Calculated properties

* Pd₆CuIn₅ [C2/m]: r²SCAN D(E) averaged from about 0.4 eV below to about 0.4 eV above E_F 0.357 states/eV per atom
* LaPtGe2 [P21/m], neutral Ge vacancy (4-fold site), 32-atom cell: HSEsol D(E) averaged from about 0.4 eV below to about 0.4 eV above E_F 0.348 states/eV per atom
* W₃Mo₃Al₂ [Pmm2], substitutional silicon on the aluminum site (site 1 of 2), substituted fraction x = 1/8: SG4 D(E) averaged from about 0.4 eV below to about 0.4 eV above E_F 0.433 states/eV per atom
* Nb₅AsTe₂ [P1], pair arrangement: intermediate: HSE D(E) averaged from about 0.4 eV below to about 0.4 eV above E_F 0.460 states/eV per atom
* ZrPtIn [F4̄3m]: HSE (remark: doubtful: the average over energy may be far from the value at the Fermi level itself, and can even change the other way) D(E) averaged from about 0.4 eV below to about 0.4 eV above E_F 1.144 states/eV per atom
* Ba₂ScPbO₆ [Fm3̄m], neutral barium vacancy defect, 30-atom host supercell: r2SCAN+rVV10 D(E) averaged from about 0.4 eV below to about 0.4 eV above E_F 0.881 states/eV per atom
* LaMn₂Rh₃ [P6/mmm]: EV93 D(E) averaged from about 0.4 eV below to about 0.4 eV above E_F 0.730 states/eV per atom, spin polarization P close to the Fermi level 16.42 %, largest local magnetic moment (spin contribution) 3.440 μB
* LaInAl [Pnma], substitutional thallium on the indium site, 12.5% Tl substitution: GGA-PBEsol D(E) averaged from about 0.4 eV below to about 0.4 eV above E_F 0.687 states/eV per atom
* BaSrZn₂SiSn [P3m1], neutral native zinc interstitial, 24-atom host supercell: HSE D(E) averaged from about 0.4 eV below to about 0.4 eV above E_F 0.252 states/eV per atom
* Fe2P-type Pt₂Ge, substitutional magnesium on the germanium site (site 1 of 2), 16.7% Mg substitution: GGA-PBEsol D(E) averaged from about 0.4 eV below to about 0.4 eV above E_F 0.371 states/eV per atom
* TiSn2PtSe8 [P1], neutral Sn-on-Se antisite (site 3 of 8), 24-atom cell: HSE (remark: doubtful: the run may have ended in a false, metastable or unconverged electronic or spin state) D(E) averaged from about 0.4 eV below to about 0.4 eV above E_F 0.205 states/eV per atom
* ScPtGa [P6̄m2]: HSE D(E) averaged from about 0.4 eV below to about 0.4 eV above E_F 0.424 states/eV per atom
* TiSi (titanium monosilicide) [Cmmm]: rev-vdW-DF2 D(E) averaged from about 0.4 eV below to about 0.4 eV above E_F 0.598 states/eV per atom
* BaCuSi [P213], Cs substituting for Ba, 1 in 8: SOGGA11 D(E) averaged from about 0.4 eV below to about 0.4 eV above E_F 0.539 states/eV per atom
* Sc₂CoGa [P4/mmm]: HSE D(E) averaged from about 0.4 eV below to about 0.4 eV above E_F 0.344 states/eV per atom, spin polarization P close to the Fermi level 19.24 %, largest local magnetic moment (spin contribution) 1.748 μB
* SrCaZn₂Si₂ [P3̄m1], neutral calcium vacancy defect, 24-atom host supercell: r²SCAN D(E) averaged from about 0.4 eV below to about 0.4 eV above E_F 0.370 states/eV per atom
* MgZrRuRh [P4mm]: r²SCAN D(E) averaged from about 0.4 eV below to about 0.4 eV above E_F 0.440 states/eV per atom
* Nb₄GeC₂Sb [P6̄m2]: mBEEF D(E) averaged from about 0.4 eV below to about 0.4 eV above E_F 0.445 states/eV per atom
* PdPtGe [P31m]: MS2 D(E) averaged from about 0.4 eV below to about 0.4 eV above E_F 0.226 states/eV per atom
* CrCoGe [P6₃/mmc], substitutional aluminum on the germanium site, substituted fraction x = 1/12: HSE D(E) averaged from about 0.4 eV below to about 0.4 eV above E_F 0.374 states/eV per atom, spin polarization P close to the Fermi level 4.52 %, total magnetization of the cell 55.02 μB, largest local magnetic moment (spin contribution) 3.519 μB
* Ti₄Zr₂C₅ [R3̄m]: r2SCAN+SOC D(E) averaged from about 0.4 eV below to about 0.4 eV above E_F 0.468 states/eV per atom
* Ni₁₂Sn₃Sb [P4/mmm]: LDA D(E) averaged from about 0.4 eV below to about 0.4 eV above E_F 0.644 states/eV per atom
* Zn₂CuAl₂Te₆ [P1]: r²SCAN D(E) averaged from about 0.4 eV below to about 0.4 eV above E_F 0.361 states/eV per atom, mixing energy relative to Zn₃Al₂Te₆ and Cu₃Al₂Te₆ in the R3 structure 16.69 meV atom⁻¹
* LaPd₄Al [Cmmm]: BLYP D(E) averaged from about 0.4 eV below to about 0.4 eV above E_F 0.359 states/eV per atom
* Zr₂MoGe₆ [C222], neutral molybdenum-on-zirconium antisite, 36-atom host supercell: GGA-PBEsol D(E) averaged from about 0.4 eV below to about 0.4 eV above E_F 0.350 states/eV per atom
* CaMg₂ZnN [P4/mmm]: HSE12s D(E) averaged from about 0.4 eV below to about 0.4 eV above E_F 0.386 states/eV per atom, arithmetic mean of the Voigt and Reuss shear moduli 41.54 GPa, Young's modulus (Voigt–Reuss–Hill average) 102.4 GPa, highest Γ-point phonon frequency of the simulation cell 425.1 cm⁻¹, Poisson's ratio (Hill) 0.233, longitudinal sound velocity v_l (polycrystalline) 6.221 km s⁻¹
* CaCuO2 [Cmcm]: HSE12s D(E) averaged from about 0.4 eV below to about 0.4 eV above E_F 0.116 states/eV per atom
* TaNb₆MoC₄ [P3m1], neutral tantalum-on-molybdenum antisite, 48-atom host supercell: r2SCAN+SOC D(E) averaged from about 0.4 eV below to about 0.4 eV above E_F 0.386 states/eV per atom
* ErS [Fm-3m]: r²SCAN (remark: not the ground state) D(E) averaged from about 0.4 eV below to about 0.4 eV above E_F 2.112 states/eV per atom, spin polarization P close to the Fermi level -88.98 %, largest local magnetic moment (spin contribution) 2.493 μB
* Pd₅Ni₃ [P4/mmm], substitutional cobalt on the nickel site (site 2 of 2), 8.33% Co substitution: r²SCAN D(E) averaged from about 0.4 eV below to about 0.4 eV above E_F 0.971 states/eV per atom, spin polarization P close to the Fermi level -64.55 %, total magnetization of the cell 18.39 μB, largest local magnetic moment (spin contribution) 2.293 μB
* Y2Pd6P3 [P31m]: SCAN D(E) averaged from about 0.4 eV below to about 0.4 eV above E_F 0.406 states/eV per atom
* orthorhombic dichromium boride: r²SCAN D(E) averaged from about 0.4 eV below to about 0.4 eV above E_F 0.764 states/eV per atom